crystal, system, method, remark, result
uncoated AlN(10-10) substrate, "ordered monolayer of the phosphonic acid C11H25O3P (R-PO(OH)2 → RPO3H* + H*, R = undecyl, H* on a surface anion)", rev-vdW-DF2, "not checked against measurements; a small difference, which magnifies errors; at one density or more, protons moved, so the layer isn't quite the equation's product", grafting energy per additional molecule between grafting densities of 2.59 and 3.24 nm⁻² (negative = favourable) -8.0 eV
uncoated RuAl(110) substrate, "ordered monolayer of the phosphonic acid C18H39O3P (R-PO(OH)2 → RPO3H* + ½ H2, R = octadecyl)", r²SCAN+rVV10 on rev-vdW-DF2 geometries, "not checked against measurements; r2SCAN+rVV10's magnetism here may be an artefact; a small difference, which magnifies errors", grafting energy per additional molecule between grafting densities of 3.19 and 3.99 nm⁻² (negative = favourable) -3.0 eV